First-principles data

Hg4STe5Zn2 (P3m1) by PET-OMAD-S (machine-learned potential) → lowest q = 0 optical phonon frequency ν_opt (minus sign if imaginary) 10.93 cm^-1
Ba2InO3Br (P4/nmm), -1% biaxial strain in the (001) plane by r²SCAN+D3(BJ) → lowest q = 0 optical phonon frequency ν_opt (minus sign if imaginary) 39.62 cm^-1, average electronic part of the relative permittivity 3.990, directionally averaged long-wavelength refractive index 1.998, double refraction (ne − no) -0.003
CaSi2SrZn2 (P-3m1) by PBEsol → lowest q = 0 optical phonon frequency ν_opt (minus sign if imaginary) 94.63 cm^-1
Cl6Cu2Ra (Immm), at the lattice parameters of RaAg2Cl6 by PET-MAD-S 1.6 (machine-learned potential) → lowest q = 0 optical phonon frequency ν_opt (minus sign if imaginary) -81.13 cm^-1
Ta3NbAl4 (Pm) by HSE06 → lowest q = 0 optical phonon frequency ν_opt (minus sign if imaginary) 81.99 cm^-1
HfSiTi (P4/nmm) by N12 → lowest q = 0 optical phonon frequency ν_opt (minus sign if imaginary) 113.4 cm^-1
AgCaF4 (I4/mcm) by PET-MAD-S 1.6 (machine-learned potential) → lowest q = 0 optical phonon frequency ν_opt (minus sign if imaginary) 91.18 cm^-1
Al8NiPt3 (Pm-3m) by optB88-vdW → lowest q = 0 optical phonon frequency ν_opt (minus sign if imaginary) 101.3 cm^-1
chlorine monofluoride (P2_1/c), at 1.5 GPa by LDA → lowest q = 0 optical phonon frequency ν_opt (minus sign if imaginary) 62.31 cm^-1
CdCu2S4Si (Pc), at the lattice parameters of Cu2ZnSiS4 by PBEsol → lowest q = 0 optical phonon frequency ν_opt (minus sign if imaginary) 45.92 cm^-1
Ba2SrCdS4 (P2/m) by MACE-MPA-0 (machine-learned potential) → lowest q = 0 optical phonon frequency ν_opt (minus sign if imaginary) -36.60 cm^-1
Ag2K2S4Ti (C222) by r²SCAN → lowest q = 0 optical phonon frequency ν_opt (minus sign if imaginary) 25.32 cm^-1, average electronic part of the relative permittivity 4.524, directionally averaged long-wavelength refractive index 2.127
KRbSe (F-43m) by PET-OMat-S (machine-learned potential) → lowest q = 0 optical phonon frequency ν_opt (minus sign if imaginary) 93.36 cm^-1, average lattice thermal conductivity at 300 K 1.148 W m⁻¹ K⁻¹, mean κ_lat of the monoisotopic crystal at T = 300 K 1.153 W m⁻¹ K⁻¹
MgBeSbH (P3m1) by r²SCAN → lowest q = 0 optical phonon frequency ν_opt (minus sign if imaginary) 65.05 cm^-1
LaHBrI (R3m), at 2 GPa by LDA → lowest q = 0 optical phonon frequency ν_opt (minus sign if imaginary) 92.38 cm^-1
Hf2Se6Ti (R-3) by r²SCAN+D3(BJ) → lowest q = 0 optical phonon frequency ν_opt (minus sign if imaginary) 57.51 cm^-1
Hf5S3Se5Te2 (P3m1), (0001) plane strained biaxially by +4.5% by r²SCAN+D3(BJ) → lowest q = 0 optical phonon frequency ν_opt (minus sign if imaginary) 11.38 cm^-1
CHgNiRh2 (P4/mmm) by MACE-MPA-0 (machine-learned potential) → lowest q = 0 optical phonon frequency ν_opt (minus sign if imaginary) 91.77 cm^-1
Fr2Li3I2Br3 (C2/m) by r²SCAN → lowest q = 0 optical phonon frequency ν_opt (minus sign if imaginary) -118.0 cm^-1, average electronic part of the relative permittivity 2.937, directionally averaged long-wavelength refractive index 1.714
CoFePt (Imm2) by PET-OMat-S (machine-learned potential) → lowest q = 0 optical phonon frequency ν_opt (minus sign if imaginary) 159.5 cm^-1
moganite (silica) by r²SCAN+D3(BJ)-ATM → lowest q = 0 optical phonon frequency ν_opt (minus sign if imaginary) 68.04 cm^-1, average electronic part of the relative permittivity 2.411, directionally averaged long-wavelength refractive index 1.553; vs experimental value: SiO2 (amorphous): electronic permittivity = 2.25; SiO2 (amorphous, fused quartz): refractive index = 1.46 (visible)
Li2MgSnTe4 (P2/m) by PET-OMat-S (machine-learned potential) → lowest q = 0 optical phonon frequency ν_opt (minus sign if imaginary) 33.99 cm^-1
BaCa2OSb2Sr (I4mm) by vdW-DF3-opt2 → lowest q = 0 optical phonon frequency ν_opt (minus sign if imaginary) 64.21 cm^-1
Ba4SbAs (P4/mmm) by PBEsol → lowest q = 0 optical phonon frequency ν_opt (minus sign if imaginary) 42.98 cm^-1, ab-plane electron-phonon resistivity at 300 K 66.45 uOhm cm, phonon contribution to the c-axis resistivity at 300 K 67.24 uOhm cm, λe-ph 0.292, mean free path le of conduction electrons at 300 K 5.107 nm